First-principles data

r2SCAN gives MnCo2Al3 in No. 123 (remark: doubtful; without LO-TO splitting) a top optical phonon of 414 cm-1.
r2SCAN gives HfS2Cl2 in No. 12 a theoretical band gap of 1.89 eV.
PBEsol gives Pb4SSeTe2 in Cm an energy of formation of -0.44 eV/atom.
r2SCAN+D3(BJ) predicts that neutral Te_In in a sheet of AuInTe2 (32-atom cell) has a theoretical widest gap near the Fermi level of 0.658 eV and a theoretical gap between filled and empty levels of 0.658 eV.
r2SCAN+rVV10 gives a neutral F interstitial in MnPbTeO6 in P312 (27-atom cell) (remark: not the ground state) a theoretical widest gap near the Fermi level of 1.368 eV and a theoretical gap between filled and empty levels of 0.000 eV.
PBEsol predicts that ScHfCo2 in No. 123 has a bulk modulus of 140 GPa.
HLE17 gives Cl_Si in pyrite-type SiN2 (1 in 16) a net spin moment of the cell of 0.994 μB and a largest spin moment on one atom of 0.247 μB.
LDA predicts that a (100) slab of PbClI in No. 129 (9.5 Å film) has an ionization energy of 6.62 eV.
PBEsol gives MgPt3Ga3 in R-3 an energy of formation of -0.66 eV/atom.
N12 predicts that Si_Sb in RbSrSb in No. 129 (1 in 8) has a net spin moment of the cell of 1 μB and a largest spin moment on one atom of 0.189 μB.
r2SCAN+D3(BJ) gives a sheet of CaThBr6 in Pmma (1 layer) (remark: doubtful: a label or description may not fit the structure that was computed) an electron affinity of 4.14 eV.
EV93 predicts that a free-standing 2D crystal of ScSbS3 in No. 11 (1 layer) has a mean electron mass of 0.66 m_e.
MACE-MPA-0 (machine-learned potential) predicts that ScNi2Pt2Au in No. 44 has an elastic Debye temperature of 297.5 K.
PBEsol gives a film, in (100) orientation, of Sc3SiN (about 9 Å thick (on the ordered crystal's own axes), with In for the outermost Sc) a work function of 3.94 eV.
r2SCAN gives MgRh2Al in No. 123 a density of states within about 0.2 eV of the Fermi level of 0.268 states/eV per atom and a mean Fermi velocity of 7.782 10⁵ m/s.
SCAN+rVV10 predicts that Sb_Nb (8-fold site) in Mn5Si3-type pentaniobium trisilicide (1 in 20) has a density of states within about 0.4 eV of the Fermi level of 0.659 states/eV per atom.
PBEsol predicts that neutral V_Ag in AgZn2GaO4 in No. 121 (32-atom cell) has a density of states within about 0.4 eV of the Fermi level of 0.426 states/eV per atom.
HSE06 predicts that Sb_Si in wurtz-stannite MgCu2SiSe4 (1 in 4) has a theoretical widest gap near the Fermi level of 0.833 eV, a theoretical gap between filled and empty levels of 0.477 eV, a net spin moment of the cell of 1 μB and a largest spin moment on one atom of 0.140 μB.
PBEsol predicts that Ti5Ta in P-62m has a lattice constant a of 5.016 Å, a lattice constant c of 4.664 Å, a density of 6.866 g/cm³, a mean distance to the nearest neighbour of 2.867 Å and a shortest distance between two atoms of 2.865 Å.
optPBE-vdW gives Zn_Co in Y5Co2Pt in No. 69 (1 in 8) a density of states within about 0.4 eV of the Fermi level of 1.016 states/eV per atom.
LDA gives a neutral H interstitial in BaCu2GeS4 in P3121 (24-atom cell) (remark: doubtful: the moment doesn't fit the electron count, so bands are partly filled on this k-mesh) a net spin moment of the cell of 0.530 μB and a largest spin moment on one atom of 0.097 μB.
HISS predicts that vanadium substituting for Nb (site 1 of 3) in Ta5Nb3C2N2 in No. 156 (1 in 12) has a density of states within about 0.4 eV of the Fermi level of 0.324 states/eV per atom.
MS0 gives a (001) slab of molybdenum in No. 223 (3.1 Å film) (remark: doubtful: it includes the strain energy of another functional's geometry) a surface energy of 3.06 J/m2. Experiment gives Mo (bcc, Im-3m) a mean surface energy of 2.2 J/m².
r2SCAN+SOC gives Ti9Ta2Pd16 in No. 42 (far pair) (remark: doubtful: it includes the strain energy of another functional's geometry) an interaction energy of the pair (negative for attraction) of 0.161 eV.
r2SCAN+SOC gives Ge_Al (site 2 of 3) in Ga5Al3Sb8 in No. 8 (1 in 6) (remark: doubtful: it includes the strain energy of another functional's geometry) a substitution energy of 1.29 eV.
vdW-DF3-opt1 gives a (010) slab of Ca2GaSi in No. 38 (8.8 Å film) a work function of 3.35 eV.
r2SCAN predicts that a (010) film of CaInBr3 (about 14 Å thick, with Tl for the outermost In) has an electron affinity of 2.55 eV.
optPBE-vdW predicts that the (10-10) surface of MgYPd4Sn2 in R-3m (5.3 Å film) (remark: doubtful: it includes the strain energy of another functional's geometry) has a surface energy of 1.11 J/m2.
r2SCAN predicts that the (10-10) surface of LaScNi2Sn2 in P-3m1 (7.6 Å film) has a surface energy of 1.62 J/m2.
PBEsol gives Mg8LaSb6 in No. 148 a density of states within about 0.4 eV of the Fermi level of 0.217 states/eV per atom.
LDA predicts that a (010) slab of Cs4PtO4 in No. 12 (9.9 Å film) has a density of states within about 0.2 eV of the Fermi level of 1.242 states/eV per atom.
HSE06 predicts that a (11-20) slab of Zn5SSe3Te in No. 160 (8.0 Å film) has an ionization energy of 6.11 eV.